First-principles data

monoclinic NbAg3Au [Cm]
functional: optB88-vdW
remark: doubtful: it includes the strain energy of another functional's geometry
energy of mixing ΔE_mix (reference states: NbAu4 and NbAg4, both in space group I4/m): -40.41 meV/atom